DFT results

## orthorhombic Al4Ge3 (space group Amm2, No. 38)
DFT-r2SCAN results
formation energy: 0.02 eV/atom